Calculated properties

* titanium cluster containing 2 atoms, supported on platinum(111), lowest-energy structure found, surface reactions included: GGA-PBEsol (remark: the same calculation in r2SCAN+rVV10 missed its lab check; includes a reaction with the surface) binding energy per atom against isolated adatoms (positive if bound) 0.38 eV, energy to detach one atom as an isolated adatom 0.76 eV, energy per atom relative to the bulk metal -1.92 eV, binding energy per atom against free atoms (positive if bound) 7.74 eV
* a 6-atom W cluster on bare RuAl(110), lowest form found, unreacted with the surface: RPBE (remark: the same calculation in r2SCAN+rVV10 missed its lab check) binding energy per atom against isolated adatoms (positive if bound) 0.49 eV, energy to detach one atom as an isolated adatom 0.30 eV, energy per atom relative to the bulk metal 1.46 eV, binding energy per atom against free atoms (positive if bound) 6.20 eV, energy to split into adsorbed clusters of 4 and 2 atoms 1.18 eV, energy to split into adsorbed clusters of 3 and 3 atoms 1.46 eV
* W_5 cluster on graphene, most stable cluster geometry obtained, surface reaction not included: r²SCAN+rVV10 (remark: this method missed its lab check) binding energy per atom against isolated adatoms (positive if bound) 3.75 eV, energy to detach one atom as an isolated adatom 5.10 eV, energy per atom relative to the bulk metal 4.01 eV, binding energy per atom against free atoms (positive if bound) 4.34 eV, energy to split into adsorbed clusters of 3 and 2 atoms 6.71 eV
* Ti2 cluster adsorbed on clean NiAl(110), most stable cluster geometry obtained, surface reaction not included: r²SCAN+rVV10 (remark: this method missed its lab check) binding energy per atom against isolated adatoms (positive if bound) -0.02 eV, energy to detach one atom as an isolated adatom -0.03 eV, energy per atom relative to the bulk metal 0.99 eV, binding energy per atom against free atoms (positive if bound) 3.88 eV
* supported Mg_3 cluster on bare β-phase Si3N4(0001), most stable cluster geometry obtained, surface reaction not included: GGA-PBEsol (remark: the same calculation in r2SCAN+rVV10 missed its lab check; the intact adatom is only metastable; the surface is metastable, as it has a lower form) binding energy per atom against isolated adatoms (positive if bound) 0.00 eV, energy to detach one atom as an isolated adatom -0.04 eV
* a 6-atom Sn cluster on α-cristobalite SiO2(101) with 2.4 OSiMe3 and 2.4 OH per nm², lowest form found, unreacted with the surface: rev-vdW-DF2 (remark: the same calculation in r2SCAN+rVV10 missed its lab check; an atom lies within the surface; may include a change of the surface itself; includes the cost of raising sunken adatoms to the surface) binding energy per atom against isolated adatoms (positive if bound) 2.11 eV, energy to detach one atom as an isolated adatom 2.89 eV
* Ni_2 cluster on the clean distorted cubic TaN(100) surface, most stable cluster geometry obtained, surface reaction not included: r²SCAN+rVV10 (remark: this method missed its lab check; the slab's magnetism may be an artefact; a soft, vacancy-free slab, unlike the real crystal) binding energy per atom against isolated adatoms (positive if bound) 0.38 eV, energy to detach one atom as an isolated adatom 0.76 eV
* a 4-atom Zn cluster on Rh(111), lowest form found, unreacted with the surface: GGA-PBEsol (remark: the same calculation in r2SCAN+rVV10 missed its lab check; a larger cell may hold a lower, longer shape) binding energy per atom against isolated adatoms (positive if bound) 0.11 eV, energy to detach one atom as an isolated adatom 0.13 eV, energy per atom relative to the bulk metal -0.53 eV, binding energy per atom against free atoms (positive if bound) 2.11 eV, energy to split into adsorbed clusters of 2 and 2 atoms 0.29 eV
* a 5-atom Re cluster on bare MgO(100), lowest form found, unreacted with the surface: r²SCAN+rVV10 (remark: this method missed its lab check) binding energy per atom against isolated adatoms (positive if bound) 3.23 eV, energy to detach one atom as an isolated adatom 4.35 eV, energy per atom relative to the bulk metal 3.59 eV, binding energy per atom against free atoms (positive if bound) 4.37 eV, energy to split into adsorbed clusters of 3 and 2 atoms 5.89 eV
* a 5-atom Co cluster on bare GaN(10-10), lowest form found, unreacted with the surface: r²SCAN+rVV10 (remark: this method missed its lab check; the intact adatom is only metastable; its magnetic state differs between methods) binding energy per atom against isolated adatoms (positive if bound) 0.74 eV, energy to detach one atom as an isolated adatom 1.16 eV
* 3-atom Nb cluster on hydroxylated α-Al2O3(0001), with 15.3 bridging OH per nm², most stable cluster geometry obtained, surface reaction not included: GGA-PBEsol (remark: the same calculation in r2SCAN+rVV10 missed its lab check; may include a change of the surface itself; rests on an intact structure that is metastable against reacting with the surface) binding energy per atom against isolated adatoms (positive if bound) 2.68 eV, energy to detach one atom as an isolated adatom 3.77 eV, energy per atom relative to the bulk metal 3.58 eV
* a 3-atom Al cluster on monolayer MoSe2, lowest form found, unreacted with the surface: r²SCAN+rVV10 (remark: this method missed its lab check) binding energy per atom against isolated adatoms (positive if bound) 0.47 eV, energy to detach one atom as an isolated adatom 1.02 eV, energy per atom relative to the bulk metal 1.89 eV, binding energy per atom against free atoms (positive if bound) 1.85 eV
* Bi_6 on ML 1T-SnS2, most stable cluster geometry obtained, surface reaction not included: GGA-PBEsol (remark: the same calculation in r2SCAN+rVV10 missed its lab check; the intact adatom is only metastable) binding energy per atom against isolated adatoms (positive if bound) 1.12 eV, energy to detach one atom as an isolated adatom 1.05 eV
* 3-atom W cluster on bare C54-TiSi2(001), most stable cluster geometry obtained, surface reaction not included: RPBE (remark: the same calculation in r2SCAN+rVV10 missed its lab check; rests on an intact structure that is metastable against reacting with the surface; the thin slab distorts; the surface is metastable, as it has a lower form) binding energy per atom against isolated adatoms (positive if bound) 1.01 eV, energy to detach one atom as an isolated adatom 1.76 eV, energy per atom relative to the bulk metal 1.89 eV, binding energy per atom against free atoms (positive if bound) 5.76 eV
* cluster of 2 Co atoms on Mo(110) precovered with 0.5 ML of O at threefold sites in a (2×1) pattern, lowest-energy structure found, surface reactions included: r²SCAN+rVV10 (remark: this method missed its lab check; it reacts with the surface, and a lower structure may well be missing) binding energy per atom against isolated adatoms (positive if bound) 0.21 eV, binding energy per atom against free atoms (positive if bound) 3.61 eV
* Sb2/4H-SiC(0001):H (one H on each top-layer Si), most stable cluster geometry obtained, surface reaction not included: rev-vdW-DF2 (remark: the same calculation in r2SCAN+rVV10 missed its lab check; rests on an intact structure that is metastable against reacting with the surface) binding energy per atom against isolated adatoms (positive if bound) 1.62 eV, energy to detach one atom as an isolated adatom 3.23 eV
* Bi_5 cluster on clean Si-Co-Si-trilayer-terminated CoSi2(111), most stable cluster geometry obtained, surface reaction not included: RPBE (remark: the same calculation in r2SCAN+rVV10 missed its lab check; a larger cell may hold a lower, longer shape) binding energy per atom against isolated adatoms (positive if bound) -0.45 eV, energy to detach one atom as an isolated adatom -1.00 eV, binding energy per atom against free atoms (positive if bound) 2.67 eV, energy to split into adsorbed clusters of 3 and 2 atoms -0.96 eV
* Co6 cluster adsorbed on clean AlN(10-10), most stable cluster geometry obtained, surface reaction not included: r²SCAN+rVV10 (remark: this method missed its lab check; a larger cell may hold a lower, longer shape; the flat form isn't level) binding energy per atom against isolated adatoms (positive if bound) 0.86 eV, binding energy per atom against free atoms (positive if bound) 3.59 eV, energy to split into adsorbed clusters of 4 and 2 atoms 1.37 eV, energy to split into adsorbed clusters of 3 and 3 atoms 1.40 eV
* Ti_4 on a bare (110)-oriented rutile TiO2 substrate, most stable cluster geometry obtained, surface reaction not included: HSE06+D3(BJ)//r²SCAN+rVV10 (remark: the same calculation in r2SCAN+rVV10 missed its lab check; the intact adatom is only metastable; a larger cell may hold a lower, longer shape; rests on an intact structure that is metastable against reacting with the surface; the program warned about an electronic state; its magnetic state differs between methods; depends on the slab's thickness) binding energy per atom against isolated adatoms (positive if bound) -0.10 eV
* cluster of 2 Ru atoms on W(110) precovered with 0.5 ML of O at threefold sites in a (2×1) pattern, lowest-energy structure found, surface reactions included: RPBE (remark: the same calculation in r2SCAN+rVV10 missed its lab check; may include a change of the surface itself; it reacts with the surface, and a lower structure may well be missing) binding energy per atom against isolated adatoms (positive if bound) 0.00 eV, energy per atom relative to the bulk metal 1.01 eV
* a 4-atom Nb cluster on TiN(111), with a full layer of NH in the places of the next N, lowest form found, unreacted with the surface: RPBE (remark: the same calculation in r2SCAN+rVV10 missed its lab check; a much lower form may have been missed; a larger cell may hold a lower, longer shape; rests on an intact structure that is metastable against reacting with the surface; an idealized termination) binding energy per atom against isolated adatoms (positive if bound) 0.38 eV, energy to detach one atom as an isolated adatom 0.76 eV, energy per atom relative to the bulk metal 1.78 eV, binding energy per atom against free atoms (positive if bound) 4.61 eV, energy to split into adsorbed clusters of 2 and 2 atoms 0.96 eV
* Au_4 on Si(111):CH3, one CH3 per outermost Si atom, most stable cluster geometry obtained, surface reaction not included: rev-vdW-DF2 (remark: the same calculation in r2SCAN+rVV10 missed its lab check; may include a change of the surface itself; an atom lies within the surface; includes the cost of raising sunken adatoms to the surface; the intact adatom is only metastable; rests on an intact structure that is metastable against reacting with the surface) binding energy per atom against isolated adatoms (positive if bound) 1.37 eV, energy to detach one atom as an isolated adatom 2.12 eV
* Ru_2 on OH-covered monoclinic HfO2(-111) (terminal OH: 2.3 nm⁻², bridging OH: 2.3 nm⁻²), most stable cluster geometry obtained, surface reaction not included: r²SCAN+rVV10 (remark: this method missed its lab check; the intact adatom is only metastable; rests on an intact structure that is metastable against reacting with the surface) binding energy per atom against isolated adatoms (positive if bound) 0.31 eV, energy to detach one atom as an isolated adatom 0.61 eV
* Al_4 on ML 1T-HfS2, most stable cluster geometry obtained, surface reaction not included: rev-vdW-DF2 (remark: the same calculation in r2SCAN+rVV10 missed its lab check) binding energy per atom against isolated adatoms (positive if bound) -0.07 eV, energy to detach one atom as an isolated adatom -0.02 eV, energy per atom relative to the bulk metal 0.88 eV, binding energy per atom against free atoms (positive if bound) 2.46 eV